{"formula": "a free-standing (110) film of 8 cation layers cut from monoclinic (P21/c) Hf0.5Zr0.5O2", "case": "Hf and Zr in alternate planes, with 3 NH3 taken up on each face per 38 Å² cell", "xc": "LDA on r2SCAN+rVV10 geometries", "remark": "not checked against measurements", "surface energy (mean of both faces, relative to the crystal and free NH3 at 0 K) [J/m2]": 0.02, "energy relative to the bulk monoclinic (P21/c) phase and free NH3 at 0 K [meV per cation]": 5.4, "energy of the crystal that it was cut from relative to the bulk monoclinic (P21/c) phase [meV per cation]": 0.3, "energy change from the bare film (per NH3 taken up, negative if favorable) [eV]": -1.289}